Calculated properties

Within r²SCAN, Zr5Cu3 (No. 193) is found to have a magnetization M of 0.17 μB/atom.
Ba2CoTaO6 (C2/c) was studied in r²SCAN+U, where its magnetization M equals 0.00 μB/atom.
Within r²SCAN, Ba2CuPdO4 (No. 51) is found to have a magnetization M of 0.00 μB/atom.
Within r²SCAN, AuTe2I (Pmma) is found to have a magnetization M of 0.00 μB/atom.
Within GGA-PBE, LiMg7Sn4 (No. 215) is found to have a magnetization M of 0.00 μB/atom.
K2MoCl4 (P4/mmm) was studied in r²SCAN, where its magnetization M equals 0.00 μB/atom.
Within r²SCAN+rVV10, RbNi2AlO6 (No. 162) is found to have a magnetization M of 0.00 μB/atom.
CuInSnS4 (Imma) was studied in r²SCAN+rVV10, where its magnetization M equals 0.00 μB/atom.
Rb6Ag2OS (No. 225) was studied in r²SCAN, where its magnetization M equals 0.00 μB/atom.
CsHoZnTe3 (No. 63) was studied in GGA-PBE (remark: 4f moments left out), where its magnetization M equals 0.00 μB/atom.
Within r²SCAN+rVV10, CsLaO2 (No. 164) is found to have a magnetization M of 0.00 μB/atom.
Within r²SCAN+D4, ZrCl4 (No. 13) is found to have a magnetization M of 0.00 μB/atom.
SrMn2O8 (Fddd) was studied in r²SCAN+U, where its magnetization M equals 0.00 μB/atom.
La2MnAlO6 (No. 26) was studied in r²SCAN+U (remark: the magnetic order is undecided), where its magnetization M equals 0.40 μB/atom.
Within r²SCAN, NpIr2Ge2 (No. 129) is found to have a magnetization M of 0.00 μB/atom.
Within GGA-PBE, Cs3TlSn4 (No. 63) is found to have a magnetization M of 0.00 μB/atom.
Within r²SCAN+D4, Hg3AsSe4I (No. 186) is found to have a magnetization M of 0.00 μB/atom.
Within r²SCAN+U, LiFe(O2)2 (No. 86) is found to have a magnetization M of 0.00 μB/atom.
K3LaBi2 (No. 11) was studied in r²SCAN+rVV10, where its magnetization M equals 0.00 μB/atom.
Within r²SCAN+rVV10, PdICl (No. 2) is found to have a magnetization M of 0.00 μB/atom.
FeCl3 (No. 62) was studied in r²SCAN+rVV10, where its magnetization M equals 0.00 μB/atom.
Cr2VS4 (No. 12) was studied in r²SCAN, where its magnetization M equals 0.00 μB/atom.
La2AsTe (No. 194) was studied in r²SCAN, where its magnetization M equals 0.00 μB/atom.
Within r²SCAN, Rb2NpO4 (I4/mmm) is found to have a magnetization M of 0.00 μB/atom.
Cs2NaPd3Tl4 (No. 160) was studied in r²SCAN, where its magnetization M equals 0.05 μB/atom.
Within r²SCAN, CrMnAs (No. 129) is found to have a magnetization M of 0.00 μB/atom.
ordered Ba0.5Sr0.5I2 (No. 31) was studied in r²SCAN+rVV10, where its magnetization M equals 0.00 μB/atom.
Sr2BiTaO6 (No. 87) was studied in r²SCAN, where its magnetization M equals 0.00 μB/atom.
Within r²SCAN+U, Bi2CoFeO6 (No. 107) is found to have a magnetization M of 0.00 μB/atom.
Within r²SCAN, K2RuNbO6 (No. 74) is found to have a magnetization M of 0.00 μB/atom.
Within r²SCAN+rVV10, LiNi2AlO6 (C2/m) is found to have a magnetization M of 0.00 μB/atom.
Within r²SCAN+rVV10, Na2W4O13 (I-4m2) is found to have a magnetization M of 0.00 μB/atom.